crystal & symmetry & theory & theoretical maximum gap around the Fermi energy [eV] & theoretical occupied-unoccupied gap [eV] \\
\hline
cubic lithium tetracyanoborate & P-43m, cubic & revPBE0 & 8.882 & 8.882 \\